Calculated properties

We ran DFT-r2SCAN on Ba2Ca2Au4As3P (Cm) and found that its shortest distance from Ca to its first shell of neighbours is 3.097 Å and its longest distance from Ca to its first shell of neighbours is 3.273 Å.
When Al₂Ca₃As₄ (C2/c) is calculated with DFT-HSE06, the shortest distance from Ca to its first shell of neighbours is 2.909 Å and the longest distance from Ca to its first shell of neighbours is 3.755 Å.
We ran DFT-r2SCAN on Ca3WO6 (P21/c) and found that its shortest distance from Ca to its first shell of neighbours is 2.268 Å and its longest distance from Ca to its first shell of neighbours is 2.754 Å.
We ran DFT-r2SCAN on TaLaCa₂O₆ (C2/m) and found that its shortest distance from Ca to its first shell of neighbours is 2.336 Å and its longest distance from Ca to its first shell of neighbours is 2.403 Å.
We ran DFT-HSE06 on GaIn₃Ca₂Te₈ (Pm) and found that its shortest distance from Ca to its first shell of neighbours is 3.329 Å and its longest distance from Ca to its first shell of neighbours is 3.525 Å.